formula	system	functional	remark	result
free-standing (101) slab of polar orthorhombic (Pca21) ZrO2 with 12 cation layers	polar axis c, with 1 × (F⁻ added on the positive face and O replaced by F on the negative face) per 37 Å² cell	r2SCAN+rVV10	not checked against measurements	surface energy σ (mean of both faces, relative to the crystal and free HF and H2O at 0 K) 1.2 J/m2; ΔE vs. bulk m-phase (P21/c) and free HF and H2O at 0 K 268.9 meV per cation; parent-crystal ΔE vs. bulk monoclinic (P21/c) 34.8 meV per cation; vacuum level of the positively polarized surface relative to the negatively polarized surface -0.54 eV
free-standing (100) slab of antipolar orthorhombic (Pbca) Hf0.5Zr0.5O2 with 6 cation layers	indexed on a 10.0 × 5.2 × 5.1 Å cell, Hf and Zr in alternate planes, 1×2 cell, bare	one-shot HSE06 on r2SCAN+rVV10 orbitals and geometries	not checked against measurements	surface energy σ (mean of both faces) 1.8 J/m2; energy with respect to the bulk monoclinic (P21/c) phase 564.6 meV per cation; parent-crystal ΔE vs. bulk monoclinic (P21/c) 54.8 meV per cation
a free-standing (100) film of 5 cation layers cut from antipolar orthorhombic (Pbca) HfO2	indexed on a 10.0 × 5.2 × 5.0 Å cell, bare	LDA on r2SCAN+rVV10 geometries	not checked against measurements	surface energy σ (mean of both faces) 2.3 J/m2; energy with respect to the bulk monoclinic (P21/c) phase 789.0 meV per cation; parent-crystal ΔE vs. bulk monoclinic (P21/c) 28.9 meV per cation; unsigned vacuum potential jump ΔV_vac between opposite faces 0.20 eV